First-principles data

At the hybrid DFT (HSE06) level, a silver-for-copper substitution in Al3 Cu2 La1 in P6/mmm, no. 191 (sublattice concentration 1/18) shows an electronic DOS in a window of about ±0.4 eV centered on the Fermi energy of 0.243 states/eV per atom.

At the DFT (r2SCAN) level, a titanium-for-manganese substitution in manganese aluminum boride (Mn$_{2}$AlB$_{2}$) in P4/mbm, no. 127 (sublattice concentration 1/12) shows an electronic DOS in a window of about ±0.4 eV centered on the Fermi energy of 0.366 states/eV per atom, a DOS spin polarization near E$_{F}$ of 22.38 %, a total spin magnetic moment of the cell of 5.342 Bohr magnetons and a maximum site-projected spin moment of 0.990 Bohr magnetons.

According to DFT (r2SCAN), Hf1 Ta1 in Pm-3m, no. 221 has an electronic DOS in a window of about ±0.4 eV centered on the Fermi energy of 1.628 states/eV per atom.

According to DFT (r2SCAN), neutral antisite indium on the gold sublattice (next to 5 In and 3 Sb) in Au4 Bi3 In4 Sb1 in Cm, no. 8 (periodic cell with 36 atoms) has an electronic DOS in a window of about ±0.4 eV centered on the Fermi energy of 0.381 states/eV per atom.

At the hybrid DFT (HSE06) level, O1 Sc3 Zn1 in Pm-3m, no. 221 shows an electronic DOS in a window of about ±0.4 eV centered on the Fermi energy of 0.357 states/eV per atom, an isotropic shear modulus μ (Hill approximation) of 84.67 GPa, an E$_{Hill}$ of 201.0 GPa, a c$_{11}$ of 217.0 GPa, a c$_{12}$ of 51.97 GPa and a c$_{44}$ of 86.14 GPa.

According to DFT (LDA), a palladium-for-germanium substitution in L12 Fe$_{3}$Ge (sublattice concentration 1/8) has an electronic DOS in a window of about ±0.4 eV centered on the Fermi energy of 0.876 states/eV per atom, a DOS spin polarization near E$_{F}$ of -46.47 % and a maximum site-projected spin moment of 2.252 Bohr magnetons.

At the rev-vdW-DF2 level, N substituting for O (site 1 of 4) in HfW2TiO8 in Imm2 (12.5% N) shows an electronic DOS in a window of about ±0.4 eV centered on the Fermi energy of 0.554 states/eV per atom.

At the DFT-PBEsol level, Mg1 N3 Zr2 in Pnma, no. 62 shows an electronic DOS in a window of about ±0.4 eV centered on the Fermi energy of 0.168 states/eV per atom, an isotropic shear modulus μ (Hill approximation) of 167.2 GPa, an E$_{Hill}$ of 404.1 GPa, a ν$_{H}$ of 0.208, a polycrystalline longitudinal sound velocity of 8.661 km/s and a transverse acoustic velocity v$_{T}$ in polycrystalline form of 5.257 km/s.

According to r²SCAN+rVV10, La6 Pt1 Zn5 in Cmmm, no. 65 has an electronic DOS in a window of about ±0.4 eV centered on the Fermi energy of 0.785 states/eV per atom.

According to DFT (LDA), a neutral indium vacancy in In3 Te3 Y10 in P-62m, no. 189 (periodic cell with 32 atoms) has an electronic DOS in a window of about ±0.4 eV centered on the Fermi energy of 0.924 states/eV per atom.

According to GFN1-xTB (tight binding), MgTi4S8 in R-3m (remark: doubtful: it relaxed to a cell whose proportions differ from the given one's by over 8%) has an electronic DOS in a window of about ±0.4 eV centered on the Fermi energy of 1.948 states/eV per atom.

At the BEEF-vdW level, CdI2-type hafnium ditelluride shows an electronic DOS in a window of about ±0.4 eV centered on the Fermi energy of 0.256 states/eV per atom.

According to DFT-PBEsol, a copper-for-cobalt substitution (site 3 of 3) in Co5 Pd1 in P4/mmm, no. 123 (10% Cu doping) has an electronic DOS in a window of about ±0.4 eV centered on the Fermi energy of 0.993 states/eV per atom, a DOS spin polarization near E$_{F}$ of -65.16 %, a total spin magnetic moment of the cell of 15.95 Bohr magnetons and a maximum site-projected spin moment of 1.813 Bohr magnetons.

At the hybrid DFT (HSE06) level, a neutral platinum vacancy (site 1 of 4) in Bi1 Hf2 Pt9 in P4/mmm, no. 123 (periodic cell with 24 atoms) shows an electronic DOS in a window of about ±0.4 eV centered on the Fermi energy of 0.289 states/eV per atom.

According to SG4, Au substituting for Cu in CaCu3Ir4O12 in Im-3 (1 in 6) has an electronic DOS in a window of about ±0.4 eV centered on the Fermi energy of 0.639 states/eV per atom.

At the SCAN level, Ge4 Si3 Ta1 in P-43m, no. 215 shows an electronic DOS in a window of about ±0.4 eV centered on the Fermi energy of 0.476 states/eV per atom.

At the HISS level, a neutral silver vacancy (site 4 of 7) in Ag14 Ga1 Sn1 in Amm2, no. 38 (periodic cell with 32 atoms) shows an electronic DOS in a window of about ±0.4 eV centered on the Fermi energy of 0.242 states/eV per atom.

At the vdW-DF2 level, Mg4Au3Bi in R-3m shows an electronic DOS in a window of about ±0.4 eV centered on the Fermi energy of 0.287 states/eV per atom.

According to MS-PBEl, a neutral oxygen interstitial in Ba1 La2 Mg3 in P4/mmm, no. 123 (periodic cell with 24 atoms) has an electronic DOS in a window of about ±0.4 eV centered on the Fermi energy of 0.949 states/eV per atom.

According to DFT (r2SCAN), Cu8 In1 in I4/mmm, no. 139 has an electronic DOS in a window of about ±0.4 eV centered on the Fermi energy of 0.299 states/eV per atom, an isotropic shear modulus μ (Hill approximation) of 45.14 GPa, an E$_{Hill}$ of 122.6 GPa, a c$_{11}$ of 225.1 GPa, a c$_{12}$ of 82.01 GPa and a c$_{13}$ of 126.9 GPa.

According to DFT (r2SCAN), TiNiSi-type MnCoSi (remark: doubtful: the average over energy may be far from the value at the Fermi level itself, and can even change the other way) has an electronic DOS in a window of about ±0.4 eV centered on the Fermi energy of 0.321 states/eV per atom.

According to r²SCAN+rVV10, a neutral native calcium interstitial in Ca3 Ge1 In3 Pd2 in P31m, no. 157 (periodic cell with 27 atoms) has an electronic DOS in a window of about ±0.4 eV centered on the Fermi energy of 0.399 states/eV per atom.

According to r²SCAN+rVV10, a lead-for-tin substitution in Cr1 Se4 Sn1 Zn1 in Imma, no. 74 (sublattice concentration 1/4) has an electronic DOS in a window of about ±0.4 eV centered on the Fermi energy of 0.279 states/eV per atom, a DOS spin polarization near E$_{F}$ of 42.24 %, a total spin magnetic moment of the cell of 12.05 Bohr magnetons and a maximum site-projected spin moment of 3.163 Bohr magnetons.

According to DFT (r2SCAN), a silver-for-tin substitution in D019 Ti$_{3}$Sn in P6$_{3}$/mmc, no. 194 (8.33% Ag doping) (remark: doubtful: the average over energy may be far from the value at the Fermi level itself, and can even change the other way) has an electronic DOS in a window of about ±0.4 eV centered on the Fermi energy of 1.083 states/eV per atom.